Computed values

Task: estimate the r²SCAN result for triclinic BaH2SiP4O14 in P-1, no. 2.
Answer: second-order elastic constant C24 -16.2 GPa, second-order elastic constant C25 3.1 GPa, second-order elastic constant C26 -7.9 GPa, second-order elastic constant C34 -13.2 GPa, second-order elastic constant C35 -1.2 GPa and second-order elastic constant C36 3.1 GPa